Simulation summary

compound & symmetry & theory & result & experiment \\
\hline
Nb₂Ta₃S₂ & I4/mmm & PBEsol & density ρ 11.35 g/cm^3; energy above the convex hull of competing phases 11 meV per atom; N(EF) 0.45 per eV per atom & - \\
Hf₂MgSrS₆ & C2/m & r2SCAN & density ρ 4.39 g/cm^3; energy above the convex hull of competing phases -6 meV per atom; cohesive energy Ec 5.33 eV atom⁻¹ & - \\
V₂O₅ & P2₁/c & r²SCAN+U & density ρ 3.22 g/cm^3; energy above the convex hull of competing phases 15 meV per atom & V2O5 (orthorhombic, Pmmn): density 3.36 g/cm³ \\
SnAu₄Rh₄Mn₅ & Cmmm & r2SCAN & density ρ 12.12 g/cm^3; energy above the convex hull of competing phases 13 meV per atom; cohesive energy Ec 4.34 eV atom⁻¹; N(EF) 0.28 per eV per atom & - \\
Pd₃Os₄Ti₂Hf₄ & I4/mmm & r2SCAN & density ρ 14.69 g/cm^3; cohesive energy Ec 6.84 eV atom⁻¹; N(EF) 0.429 per eV per atom & - \\
ScRaO₃ & Pm3̄m & r2SCAN & density ρ 7.02 g/cm^3; energy above the convex hull of competing phases 92 meV per atom; cohesive energy Ec 5.78 eV atom⁻¹; N(EF) 0.69 per eV per atom & - \\
Sn₃Au₇Y₃ & P6₃/m & r2SCAN & density ρ 12.03 g/cm^3; energy above the convex hull of competing phases 11 meV per atom; cohesive energy Ec 4.24 eV atom⁻¹; N(EF) 0.38 per eV per atom & - \\
NiWP & P6̄2m & r2SCAN & density ρ 12.46 g/cm^3; energy above the convex hull of competing phases 54 meV per atom; cohesive energy Ec 5.68 eV atom⁻¹; N(EF) 0.80 per eV per atom & - \\
IrCo & R3̄m & r2SCAN & density ρ 16.27 g/cm^3; cohesive energy Ec 5.85 eV atom⁻¹; N(EF) 1.09 per eV per atom & - \\
ThTa4S8 & P63/mmc & r2SCAN & density ρ 7.38 g/cm^3; energy above the convex hull of competing phases -13 meV per atom; cohesive energy Ec 6.21 eV atom⁻¹ & - \\
AlBe₄Si₂C₄N & P3m1 & r2SCAN & density ρ 2.92 g/cm^3; energy above the convex hull of competing phases 59 meV per atom; cohesive energy Ec 5.73 eV atom⁻¹ & - \\
MoWSe₂S₂ & P3m1 & r²SCAN+rVV10 & density ρ 7.20 g/cm^3; energy above the convex hull of competing phases 22 meV per atom; cohesive energy Ec 5.14 eV atom⁻¹ & - \\
Ta₂HfThN₆ & Pmc2₁ & r2SCAN & density ρ 11.56 g/cm^3; cohesive energy Ec 7.26 eV atom⁻¹ & - \\
Lu₂O₂Te & Amm2 & r2SCAN & density ρ 8.81 g/cm^3; energy above the convex hull of competing phases 29 meV per atom; cohesive energy Ec 6.46 eV atom⁻¹ & - \\
TlAsO₄ & Cmcm & r²SCAN+rVV10 & density ρ 6.93 g/cm^3; energy above the convex hull of competing phases 25 meV per atom; cohesive energy Ec 3.93 eV atom⁻¹ & - \\
Hg8Cd15SnSe8S16 & P1 & r²SCAN+rVV10 & density ρ 5.97 g/cm^3; energy above the convex hull of competing phases 47 meV per atom; cohesive energy Ec 2.64 eV atom⁻¹ & - \\
Mo3Ir3Si & P63/m & r²SCAN+rVV10 & density ρ 14.70 g/cm^3; energy above the convex hull of competing phases 204 meV per atom; cohesive energy Ec 6.75 eV atom⁻¹; N(EF) 0.48 per eV per atom & - \\
Al₂Nd₃SrO₇N & Amm2 & r2SCAN & density ρ 6.74 g/cm^3; energy above the convex hull of competing phases 11 meV per atom & - \\
PaRu2Ge2 & I4/mmm & r2SCAN & density ρ 10.97 g/cm^3; energy above the convex hull of competing phases 69 meV per atom; cohesive energy Ec 5.95 eV atom⁻¹; N(EF) 0.51 per eV per atom & - \\
scheelite-type WBaO₄ & - & r2SCAN & density ρ 6.33 g/cm^3; energy above the convex hull of competing phases -91 meV per atom; cohesive energy Ec 6.44 eV atom⁻¹ & density 6.35 g/cm³ (tetragonal) \\
GeSi₃ & P3̄m1 & r2SCAN & density ρ 3.14 g/cm^3; energy above the convex hull of competing phases 23 meV per atom; cohesive energy Ec 4.45 eV atom⁻¹ & - \\
LiAgF6 & P-31c & r²SCAN+rVV10 & density ρ 3.79 g/cm^3; energy above the convex hull of competing phases 32 meV per atom; cohesive energy Ec 2.71 eV atom⁻¹ & - \\
Rh₂VMg & Fm3̄m & r2SCAN & density ρ 8.30 g/cm^3; energy above the convex hull of competing phases 63 meV per atom; cohesive energy Ec 4.78 eV atom⁻¹; N(EF) 0.70 per eV per atom & - \\
Sc₄CsO₂N₃ & P6₃/mmc & r²SCAN+rVV10 & density ρ 4.92 g/cm^3; cohesive energy Ec 6.27 eV atom⁻¹ & - \\